First-principles data

vapor-phase conversion of Ti(CH3)Cl3 and Si2H6 into TiH(CH3)Cl2 and SiH3SiH2Cl by exchange of ligands | ωB97X-D3(BJ) | reacting Ti-Cl bond length in reactant 1 2.17 Å | first-reactant Mayer bond order for the Ti–Cl bond that undergoes reaction 1.15 | Hirshfeld charge q_Ti in reactant 1 0.45 e | length of the reacting Si–H bond in the second reactant 1.49 Å | MBO of the reacting Si–H bond in reactant 2 0.95 | partial atomic charge (Hirshfeld) on the reacting silicon of the second reactant 0.2 e
the gas-phase reaction SnEt4 → SnEt3 + Et | PBE0-D3(BJ) | bond dissociation enthalpy at 298 K 259.3 kJ mol⁻¹ | ΔrS(298 K, 1 bar) 196 J/(mol K)
diamond cubic Si in No. 227, In_{Si}-Zn_{Si}, charge 0, spin 1/2, about Cs symmetry, nucleus: In with 3 Si at 2.52 to 2.54 Å and 1 Zn at 2.89 Å, part of the defect, 3.94 Å from the atom with the most spin | PBEsol on HSE06 geometries (remark: the cell is far too small for this state) | Voronoi atomic spin population ρ 0.021 electrons
gas-phase reaction WOCl4 + H2O → WOCl3(OH) + HCl | PBE0-D3(BJ) | transition-state imaginary wavenumber (magnitude) 686 cm^-1 | breaking O-H bond length in the transition state 1.293 Å | breaking W-Cl bond length in the transition state 2.844 Å | length of the incipient Cl-H bond at the first-order saddle point 1.486 Å | length of the incipient W-O bond at the first-order saddle point 2.039 Å
cubic rocksalt (B1) Al0.75Sc0.25N with 16.7% indium substitution on the cation sublattice, 0 GPa, Al28Sc12In8N48 quasirandom supercell, single configuration | r2SCAN+rVV10 | CN_eff(Al) 5.7 | mean bond length at Al sites 2.074 Å | CN_eff(Sc) 5.9 | mean bond length at Sc sites 2.187 Å | CN_eff(In) 5.9 | mean bond length at In sites 2.230 Å
non-crystalline In–Ga–Zn oxide with [In]:[Ga]:[Zn] = 4:1:1, O atom (bonded to 2 In and 2 Zn; 3.63 Å from the defect) at interstitial H (charge +1; as a hydroxyl; nearest metals Zn at 2.4 Å, In at 2.5 Å, In at 2.6 Å, In at 2.7 Å and In at 2.7 Å) | r2SCAN (remark: such values missed their lab check; a learned potential made the glass) | ¹⁷O quadrupolar coupling constant C_Q 2.14 MHz | quadrupolar asymmetry parameter ηQ 0.66
near-interface O vacancy in Si4O5N2/Si(001), z = 1.3 Å into a-Si4O5N2 (z = 0 at interface 2), bonding neighbors: 2 Si | r2SCAN (remark: one site in one model; one charge is only metastable; the same calculation in HSE06 missed its lab check) | thermodynamic charge-state transition energy (+2/+1) from the top of the silicon valence band -0.37 eV | thermodynamic charge-state transition energy (+2/0) from the top of the silicon valence band -1.08 eV | thermodynamic charge-state transition energy (+1/0) from the top of the silicon valence band -1.79 eV
amorphous InGaZnO4 of low density (5.24 g/cm³), In atom (bonded to 4 O at 2.03 to 2.08 Å), defect-free, quenched sample 8 | r2SCAN with semicore states (remark: such values missed their lab check, which had only other elements; a learned potential made the glass) | ¹¹⁵In NMR quadrupolar coupling parameter C_Q 287 MHz
Ni(iPr-amd)2 adsorbed on Al/Ni-terminated NiAl(110) precovered with 2.4 CH3 per nm², 1.64 nm² cell, iPr-amd: N,N'-diisopropylacetamidinate | optB88-vdW//rev-vdW-DF2 (remark: the same calculation in rev-vdW-DF2 missed its lab check on clean surfaces) | E_ads (negative if bound) -1.88 eV
Mo solute at the (11-23)[1-100] symmetrical tilt grain boundary in hcp Ru, one solute per 0.83 nm² of boundary area | RPBE (remark: only its sign in r2SCAN was checked against measurements) | Rice-Wang change in cleavage work per impurity atom (negative when embrittling), impurity at its minimum-energy site on either cleaved surface 0.03 eV
bare cubic TaN(100), distorted, C atom (bonded to 3 H and Si, and to Ta of the surface) of intact adsorbed SiMe2(NMe2)2, coverage 0.65 per nm² | r2SCAN+rVV10 (remark: the thin slab distorts; the surface is metastable, as it has a lower form; partly dissociated, with a bond stretched by over 18%) | smallest bond length d(C–H) 1.09 Å | longest C–H bond length 1.10 Å | bond distance R(C–Si) 1.90 Å | distance from adsorbate C to the bonded surface Ta atom 2.81 Å | vertical distance above the highest heavy atom of the adsorbate-free surface 2.1 Å
α-quartz GeO2, C_{Ge} | r2SCAN (remark: this charge state isn't settled) | d_min(C–O), q = +3 1.28 Å | displacement of C from the lattice site in charge state +3 0.68 Å | d_min(C–O), q = +2 1.27 Å | displacement of C from the lattice site in charge state +2 0.81 Å | d_min(C–O), q = +1 1.28 Å | displacement of C from the lattice site in charge state +1 0.68 Å